Q: What does PBEsol with spin-orbit coupling give for an SnS-type monolayer of SnS in its polar form (doped by two symmetric gates, carriers at 300 K, atoms held fixed) (remark: not checked against measurements; rough if the carriers fill a light pocket)?
A: The E_F − E_V at p = 10×10¹³ cm⁻² is -250 meV, the E_F − E_V at p = 3×10¹³ cm⁻² is -144 meV, the E_F − E_V at p = 1×10¹³ cm⁻² is -57 meV, the E_F − E_C at n = 1×10¹³ cm⁻² is 73 meV and the E_F − E_C at n = 3×10¹³ cm⁻² is 109 meV.